L12 Fe3Pd (Pm-3m, cubic)
functional: PBEsol
net magnetization: 2.13 μ_B/atom

rutile TiO2 (P42/mnm), (110) surface, 13.0 Å film
functional: PET-MAD-S 1.6 (machine-learned potential)
surface energy per unit area: 0.60 J m⁻²
lab value: TiO2 (rutile, P42/mnm): mean surface energy = 2.2 J/m² (anhydrous surface)

HgCdTe2 (I-42d, tetragonal)
functional: MACE-MPA-0 (machine-learned potential)
mean atomic volume: 36.9 Å3/atom

BaSrZrTiO6 (Pmm2, orthorhombic)
functional: PBEsol
Hill shear modulus: 85.78 GPa
VRH Young's modulus: 215.5 GPa
highest Γ-point phonon frequency of the simulation cell: 777.1 cm⁻¹
ν_VRH: 0.256
polycrystalline longitudinal sound velocity: 6.785 km/s
S-wave velocity of the polycrystalline material: 3.886 km/s